1. La$_{17}$GdO$_{24}$ICl$_5$ (No. 1): DFT-r2SCAN (remark: the magnetic order is undecided) magnetic moment 0.15 μB per atom
2. Y$_2$ScAlO$_6$ (No. 14): DFT-HSE06 calculated band gap 6.33 eV
3. Ba$_2$SrMg$_2$Cu$_2$P$_4$ (No. 164): DFT-HSE06 magnetic moment 0.00 μB per atom
4. AgHg (No. 51): DFT-r2SCAN magnetic moment 0.00 μB per atom